Formula  Space group  System  Functional  Remark  Result
chalcopyrite AgTlSe2  I-42d  -2.25% biaxial strain in the (100) plane  CAM-B3LYP  -  energy relative to the unstrained cell 4.358 meV/atom; mean in-plane stress, positive in tension -1.049 GPa
rhombohedral Cs4ZnP2  R-3m  +0.8% biaxial strain parallel to (0001)  PBEsol  -  energy relative to the unstrained cell 0.532 meV/atom; mean in-plane stress, positive in tension 0.256 GPa
ScBiS2  C2/c  -2.4% uniaxial strain along [010]  r2SCAN  doubtful  energy relative to the unstrained cell 3.296 meV/atom
orthorhombic CsAuMgTe2  Cmme  -1.5% biaxial strain parallel to (010)  SevenNet-0 (machine-learned potential)  -  energy relative to the unstrained cell 1.010 meV/atom; mean in-plane stress, positive in tension -0.278 GPa
tetragonal TiAu4  I4/m  uniaxial [100] strain of -1.5%  EAM (force field)  -  energy relative to the unstrained cell 0.524 meV/atom; uniaxial stress, positive in tension -0.645 GPa
cubic LiHfIrGe  F-43m  shear strain of +1.5% between the [001] and [110] directions  BEEF-vdW  -  energy relative to the unstrained cell 1.092 meV/atom; shear stress 1.534 GPa
InGa2Al3As6  P3m1  +3% biaxial strain in the (0001) plane  r2SCAN+D3(BJ)-ATM  -  energy relative to the unstrained cell 20.82 meV/atom; mean in-plane stress, positive in tension 4.501 GPa
rhombohedral GeSbSe3  R-3  uniaxial [1-100] strain of +1%  rVV10  -  energy relative to the unstrained cell 0.447 meV/atom; uniaxial stress, positive in tension 0.514 GPa
beta-HfMo2O8  C2/c  (001) biaxial strain, ε∥ = +2%, ε⊥ = 0  PET-OMAD-S (machine-learned potential)  -  energy relative to the unstrained cell 7.728 meV/atom; mean in-plane stress, positive in tension 4.614 GPa
AgF  P63/mmc  +1.2% biaxial strain in the (0001) plane  r2SCAN  -  energy relative to the unstrained cell 0.528 meV/atom; mean in-plane stress, positive in tension 0.482 GPa
rhombohedral FrYSe2  R-3m  uniaxial [11-20] strain of +1.6%  r2SCAN  -  energy relative to the unstrained cell 1.442 meV/atom; uniaxial stress, positive in tension 0.857 GPa
orthorhombic Nb6Cu3Ag  Amm2  -1.5% biaxial strain parallel to (010)  PET-OMat-S (machine-learned potential)  -  energy relative to the unstrained cell 6.283 meV/atom; mean in-plane stress, positive in tension -4.175 GPa